First-principles data

Al3P2As in #156, under biaxial strain of +2.4% in the (0001) plane by DFT-PBE => mh* (harmonic average over directions) 0.302 m_0, strain energy 12.80 meV per atom, average in-plane stress (tensile positive) 3.840 GPa
Li2MnV3O8 in #160, uniaxial ε_[0001] = -1.5%, ε⊥ = 0 by DFT-PBE (remark: doubtful: the gap is so narrow that the bands may be inverted) => mh* (harmonic average over directions) 2.000 m_0
SrPbZr2O6 in #107, at the lattice parameters of SrPbTi2O6 by optB88-vdW (remark: doubtful) => mh* (harmonic average over directions) 0.798 m_0
A-lanthanum oxide, +1.6% (0001) biaxial strain, out-of-plane dimension fixed by DFT (r2SCAN) => mh* (harmonic average over directions) 1.892 m_0, strain energy 7.999 meV per atom, average in-plane stress (tensile positive) 4.993 GPa
cadmium metastannate (CdSnO3) in #12, +2% (010) biaxial strain, out-of-plane dimension fixed by DFT-PBEsol (remark: doubtful: the gap is so narrow that the bands may be inverted) => mh* (harmonic average over directions) 4.164 m_0
MgCdSn2O6 in #146, +3% strain applied along the [0001] axis by DFT (r2SCAN) => mh* (harmonic average over directions) 2.182 m_0, strain energy 5.308 meV per atom, σ_uniaxial (tensile > 0) 4.933 GPa
YScAl4N6 in #8, under biaxial strain of -1.5% in the (001) plane by DFT (r2SCAN) => mh* (harmonic average over directions) 0.534 m_0, strain energy 3.515 meV per atom, average in-plane stress (tensile positive) -4.167 GPa
Ga2SeS in P3m1, -1.5% biaxial strain in the (0001) plane by optB88-vdW => mh* (harmonic average over directions) 0.320 m_0
HfZrGe2O8 in #82, under biaxial strain of +0.75% in the (100) plane by DFT-PBEsol (remark: doubtful) => mh* (harmonic average over directions) 1.331 m_0
HfTi3O8 in #8, under biaxial strain of -1% in the (100) plane by PW91 (remark: doubtful) => mh* (harmonic average over directions) 3.528 m_0
CsGaBrF2 in Imm2 by DFT-PBE (remark: doubtful) => mh* (harmonic average over directions) 6.088 m_0
CsKTeCl6 in #216, under biaxial strain of +4.5% in the (111) plane by WC => mh* (harmonic average over directions) 2.639 m_0
BHfN2Cl in #119 by vdW-DF-cx => mh* (harmonic average over directions) 0.952 m_0
Ga3AlO6 in #8, +1% strain applied along the [010] axis by DFT-PBEsol => mh* (harmonic average over directions) 3.986 m_0, strain energy 0.816 meV per atom, σ_uniaxial (tensile > 0) 2.714 GPa
MnSnCl6 in #146 by DFT (LDA) (remark: doubtful) => mh* (harmonic average over directions) 7.833 m_0
cubic strontium titanate in #221, under biaxial strain of +1% in the (001) plane by DFT (r2SCAN) (remark: doubtful) => mh* (harmonic average over directions) 1.205 m_0
KLaTi2O6 in #123, shear strain of +1.2% between the [100] and [001] directions by DFT (LDA) (remark: doubtful) => mh* (harmonic average over directions) 1.321 m_0
Sn9Si3O16 in C222, -3% biaxial strain in the (001) plane by DFT-PBEsol => mh* (harmonic average over directions) 1.195 m_0, strain energy 16.17 meV per atom, average in-plane stress (tensile positive) -6.413 GPa
KScTi2O6 in Amm2 by DFT-PBEsol => mh* (harmonic average over directions) 1.602 m_0
Ga2CS in #156 by DFT-PBE => mh* (harmonic average over directions) 0.298 m_0
Pb4S2SeTe in #6, under biaxial strain of +2.25% in the (100) plane by r2SCAN+rVV10 (remark: doubtful: the gap is so narrow that the bands may be inverted) => mh* (harmonic average over directions) 0.305 m_0
zinc-blende indium phosphide, +0.75% strain applied along the [110] axis by RPBE => mh* (harmonic average over directions) 0.122 m_0 [lab value: unstrained InP (F-43m): hole mass 0.6 m_e (300 K)]
SiGeO4 in #216 by MS2 (remark: doubtful) => mh* (harmonic average over directions) 1.764 m_0
Sn3Ge3N8 in #174 by DFT-PBEsol (remark: doubtful) => mh* (harmonic average over directions) 1.750 m_0
cubic perovskite yttrium orthoaluminate by DFT-PBEsol => mh* (harmonic average over directions) 0.763 m_0
GeSi9 in #8, under 6 GPa by DFT (r2SCAN) => mh* (harmonic average over directions) 0.217 m_0
CaMgPCl in #160 by GLLB-SC (remark: doubtful) => mh* (harmonic average over directions) 0.630 m_0
GaAl2BAs4 in #8 by DFT (LDA) => mh* (harmonic average over directions) 0.203 m_0
SnSi7C8 in Cm, +3% shear strain between [001] and [010] by DFT (r2SCAN) => mh* (harmonic average over directions) 0.689 m_0, strain energy 5.559 meV per atom, shear stress τ 5.410 GPa
Na2Li3F5 in #139 by DFT-PBE (remark: doubtful) => mh* (harmonic average over directions) 3.593 m_0
Rb3Ge3Br2ClI6 in #8, +1.5% (001) biaxial strain, out-of-plane dimension fixed by DFT-PBEsol => mh* (harmonic average over directions) 0.084 m_0, strain energy 1.602 meV per atom, average in-plane stress (tensile positive) 0.520 GPa
ZnCdSSe in Pm by DFT-PBE => mh* (harmonic average over directions) 0.245 m_0